{"compound": "Mo2Fe", "space_group": "Fmmm", "method": "vdW-DF", "remark": "doubtful: the cells may differ in a second way, such as a distortion that only some of them made, so their differences needn't come from the stated change", "electronic density of states near the Fermi level (within about 0.4 eV) [states/eV per atom]": 1.037}